Computed values

| Compound | Symmetry | System | Functional | Remark | Result |
|---|---|---|---|---|---|
| Tl3Rb2KI6 | C2/m | - | HSE06 hybrid DFT | - | theoretical band gap 3.87 eV |
| VNa2KSe4 | - | film, in (100) orientation,, approximately 11 Å thick, indexed in the ordered unit cell, with S on the outermost Se sites | HSE06 hybrid DFT | - | theoretical smallest direct gap 2.070 eV |
| TlKTe5 | Cm | point defect Hg(Tl), 1 of 4 replaced | r2SCAN meta-GGA | - | substitution energy 1.16 eV |
| SnPd4Au | Pm | - | DFT (PBEsol) | - | density of states within about 0.4 eV of the Fermi level 0.513 states/eV per atom |
| YTi2Ir2 | I4/mmm | (100) surface, 8.4 Å film | r²SCAN+SOC | - | surface energy 1.91 J/m² |
| PtPdGe(100) surface | P4/nmm | 9.6 Å thin film | WC+SOC | - | work function 4.85 eV |
| clinoenstatite-type MgGeO3 | - | point defect Au(Mg) (site 2 of 2), 12.5% Au doping | OFR2 | - | net spin moment of the cell 1 μB; largest spin moment on one atom 0.521 μB |
| Ga5Ta6 | P63/mmc | point defect Cd(Ga) (next to 8 Ta), 1 of 20 replaced | HSE06 hybrid DFT | - | substitution energy 2.02 eV |
| CoRu4Ta2Ti3 | P4mm | - | HSE06 hybrid DFT | - | theoretical band gap 0.00 eV |
| Ga5InAs5Sb | Pm | - | r2SCAN meta-GGA | - | lattice constant a 7.133 Å; lattice constant b 4.119 Å; lattice constant c 10.08 Å |
| RbCsO(11-20) surface | R3m | 6.2 Å thin film | HSE06 hybrid DFT | - | theoretical band gap 1.53 eV |
| Eu2H3Cl | P-3m1 | - | PBEsol+SOC | doubtful | largest spin moment on one atom 6.581 μB; largest orbital moment on one atom, in size 0.121 μB |
| SnNiLa3(10-10) surface | P63/mmc | 12.8 Å thin film | HISS | - | work function 3.04 eV |
| AlW4Se8 | F-43m | - | r²SCAN+D3(BJ)+SOC | - | density of states within about 0.4 eV of the Fermi level 0.364 states/eV per atom |
| ordered ScTe0.25Se0.75 | Pmmm | neutral point defect V(Sc) (site 3 of 3), 32 atoms per supercell | HSE06 hybrid DFT | - | density of states within about 0.4 eV of the Fermi level 0.477 states/eV per atom |
| Hf2Si | - | film, in (100) orientation,, thickness ≈ 10 Å, Nb substituted for the outermost Hf | r2SCAN meta-GGA | - | work function 3.44 eV |
| Ru5Mn | P2/m | - | DFT (PBEsol) | - | net magnetic moment 0.20 μB per atom |
| 2H-NiBaO3 | P63/mmc | point defect Be(Ni), 1 of 6 replaced | EV93 | - | net spin moment of the cell 1.998 μB; largest spin moment on one atom 0.453 μB |
| Al4CuAg5 | Pm | - | r2SCAN meta-GGA | - | lattice constant a 2.892 Å; lattice constant b 4.511 Å; lattice constant c 12.23 Å |
| SnAg3La4 | I4/mmm | - | r²SCAN+SOC | doubtful: it includes the strain energy of another functional's geometry | formation energy -0.42 eV per atom |
| Sc2Se2Te | Immm | - | DFT (PBEsol) | - | shear modulus (Hill average) 29.98 GPa; Young's modulus (Hill average) 73.67 GPa; Poisson's ratio (Hill average) 0.229; longitudinal speed of sound in a polycrystal 4.199 km/s; transverse speed of sound in a polycrystal 2.491 km/s; elastic Debye temperature 277.9 K |
| AuTi10Sb5 | C2 | neutral point defect V(Sb) (next to 2 Au and 8 Ti), 32 atoms per supercell | DFT (PBEsol) | - | density of states within about 0.4 eV of the Fermi level 1.118 states/eV per atom |
| InSbTe2 | R3m | point defect Se(Te) (site 1 of 2), 1 of 14 replaced | B3PW91 | - | theoretical widest gap near the Fermi level 0.732 eV; theoretical gap between filled and empty levels 0.732 eV |
| WTa2Si2(100) surface | P4/mbm | 13.1 Å thin film | r²SCAN+SOC | - | work function 4.53 eV |
| C14 V2Zr | - | point defect Mo(V) (site 2 of 2), 1 of 24 replaced | SOGGA | - | density of states within about 0.4 eV of the Fermi level 1.611 states/eV per atom |
| CsCl-type CaPd | Pm-3m | (110) surface, 9.8 Å film | HSE06 hybrid DFT | - | work function 3.00 eV |
| CoRh3Ti4 | P4/mmm | point defect Zr(Ti) (13-fold site), 1 of 16 replaced | DFT (PBEsol) | - | density of states within about 0.4 eV of the Fermi level 1.120 states/eV per atom; spin polarisation near the Fermi level 2.63 %; largest spin moment on one atom 0.670 μB |
| Mg2CdZnO4 | I-42m | (100) surface, 9.4 Å film | r2SCAN meta-GGA | - | surface energy 2.57 J/m² |
| Pb4CaS5 | I4/m | neutral point defect Ca(Pb), 40 atoms per supercell | HSE06 hybrid DFT | - | theoretical widest gap near the Fermi level 1.794 eV; theoretical gap between filled and empty levels 1.794 eV |
| Ir8Mo(100) surface | I4/mmm | 16.3 Å thin film | vdW-DF | - | density of states within about 0.2 eV of the Fermi level 0.962 states/eV per atom |
| MoW2NbS8 | P1 | - | r²SCAN+D3(BJ) | - | density of states within about 0.4 eV of the Fermi level 0.267 states/eV per atom |
| Al2Au7Mg | Fmmm | - | OFR2 | - | density of states within about 0.4 eV of the Fermi level 0.292 states/eV per atom |